1. AgMn₄S₈ (#216): r²SCAN reflectivity at 450 nm 37 %, reflectivity at 550 nm 34 %, reflectivity at 633 nm 37 %, reflectivity at 650 nm 38 %
2. CaPt₂Al₃ (#12): r²SCAN reflectivity at 450 nm 49 %, reflectivity at 550 nm 69 %, reflectivity at 633 nm 74 %, reflectivity at 650 nm 75 %
3. Sc₂ZrTe₄ (#12): r2SCAN+rVV10 reflectivity at 450 nm 36 %, reflectivity at 550 nm 32 %, reflectivity at 633 nm 32 %, reflectivity at 650 nm 32 %
4. La2Ir3Pd2B4 (Fmmm): r²SCAN reflectivity at 450 nm 37 %, reflectivity at 550 nm 44 %, reflectivity at 633 nm 47 %, reflectivity at 650 nm 48 %
5. Rb₂AgHg (#11): r²SCAN reflectivity at 450 nm 42 %, reflectivity at 550 nm 36 %, reflectivity at 633 nm 37 %, reflectivity at 650 nm 35 %
6. AgGa₂Al₂ (#166): r²SCAN reflectivity at 450 nm 90 %, reflectivity at 550 nm 90 %, reflectivity at 633 nm 90 %, reflectivity at 650 nm 90 %
7. CaLa3Au4 (I4/mmm): r²SCAN reflectivity at 450 nm 35 %, reflectivity at 550 nm 65 %, reflectivity at 633 nm 63 %, reflectivity at 650 nm 60 %
8. Er5Pt2Bi (I4/mcm): r²SCAN reflectivity at 450 nm 40 %, reflectivity at 550 nm 45 %, reflectivity at 633 nm 53 %, reflectivity at 650 nm 54 %
9. SrMg₂Cd₄ (#139): r²SCAN reflectivity at 450 nm 74 %, reflectivity at 550 nm 75 %, reflectivity at 633 nm 74 %, reflectivity at 650 nm 73 %
10. full-Heusler Co₂ZrGa: r²SCAN reflectivity at 450 nm 51 %, reflectivity at 550 nm 45 %, reflectivity at 633 nm 45 %, reflectivity at 650 nm 46 %
11. V₃Pd₄ (#191): r²SCAN reflectivity at 450 nm 60 %, reflectivity at 550 nm 61 %, reflectivity at 633 nm 60 %, reflectivity at 650 nm 62 %
12. Y2CuSn (Amm2): r²SCAN reflectivity at 450 nm 35 %, reflectivity at 550 nm 49 %, reflectivity at 633 nm 52 %, reflectivity at 650 nm 53 %
13. AuRhSnSe₃ (#63): r²SCAN reflectivity at 450 nm 44 %, reflectivity at 550 nm 43 %, reflectivity at 633 nm 47 %, reflectivity at 650 nm 48 %
14. TiZn₃ (#194): r²SCAN reflectivity at 450 nm 48 %, reflectivity at 550 nm 48 %, reflectivity at 633 nm 47 %, reflectivity at 650 nm 49 %
15. YNiSn2 (Cmcm): r²SCAN reflectivity at 450 nm 47 %, reflectivity at 550 nm 50 %, reflectivity at 633 nm 52 %, reflectivity at 650 nm 52 %
16. Ta₆MoPd (#139): r²SCAN reflectivity at 450 nm 57 %, reflectivity at 550 nm 60 %, reflectivity at 633 nm 62 %, reflectivity at 650 nm 62 %